r2SCAN + SOC run on PbC12N4H10Cl2 (P-1) finished: valence-band spin-splitting energy = 0.00 meV, spin-splitting parameter α of the valence band = 0.00 eV Å, conduction-band spin splitting = 0.00 meV, conduction band spin splitting parameter α_c = 0.00 eV Å
r2SCAN + SOC run on C6H6AsBrO3 (P2_1/c) finished: valence-band spin-splitting energy = 0.00 meV, spin-splitting parameter α of the valence band = 0.00 eV Å, conduction-band spin splitting = 0.00 meV, conduction band spin splitting parameter α_c = 0.00 eV Å
r2SCAN + SOC run on GaOF (Fddd) finished: valence-band spin-splitting energy = 0.00 meV, spin-splitting parameter α of the valence band = 0.00 eV Å, conduction-band spin splitting = 0.00 meV, conduction band spin splitting parameter α_c = 0.00 eV Å
r2SCAN + SOC run on Cs2BeHfS4 (Fddd) finished: valence-band spin-splitting energy = 0.00 meV, spin-splitting parameter α of the valence band = 0.00 eV Å, conduction-band spin splitting = 0.00 meV, conduction band spin splitting parameter α_c = 0.00 eV Å
r2SCAN + SOC run on C10H10O6 (C2/c) finished: valence-band spin-splitting energy = 0.00 meV, spin-splitting parameter α of the valence band = 0.00 eV Å, conduction-band spin splitting = 0.00 meV, conduction band spin splitting parameter α_c = 0.00 eV Å
r2SCAN + SOC run on PbYInBr6 (P-31c) finished: valence-band spin-splitting energy = 0.00 meV, spin-splitting parameter α of the valence band = 0.00 eV Å, conduction-band spin splitting = 0.00 meV, conduction band spin splitting parameter α_c = 0.00 eV Å
r2SCAN + SOC run on BPSe4 (I222) finished: valence-band spin-splitting energy = 0.00 meV, conduction-band spin splitting = 0.00 meV
r2SCAN + SOC run on NaNb13O33 (C2/m) finished: valence-band spin-splitting energy = 0.00 meV, spin-splitting parameter α of the valence band = 0.00 eV Å, conduction-band spin splitting = 0.00 meV, conduction band spin splitting parameter α_c = 0.00 eV Å